DFT results

At the HSE06 on r²SCAN geometries level, an In atom (neighbours O at 2.06, 2.10, 2.15, 2.19 and 2.21 Å; nearest metal Ga at 2.99 Å; 2.48 Å from the defect) at an O vacancy (charge +1; the missing O was bonded to 1 In, 1 Ga and 1 Zn; nearest metals Zn at 1.7 Å, Ga at 2.1 Å, In at 2.5 Å, Ga at 3.2 Å and Ga at 3.5 Å) in a-InGaZnO4 obtained at a quenching rate of 270 K ps⁻¹ (remark: not checked against measurements; a learned potential made the glass; this method's Ga and In couplings were 30 to 70% too small in two measured radicals; the isotropic part lacks core polarization; this form is never the stable one in HSE06) shows an isotropic hyperfine constant A_iso of ¹¹⁵In of 81.0 MHz, a principal hyperfine parameter Aii of ¹¹⁵In (smallest in magnitude) of 69.0 MHz, a second-strongest principal hyperfine coupling to the indium-115 nucleus of 69.0 MHz and a strongest principal hyperfine coupling to the indium-115 nucleus of 105 MHz.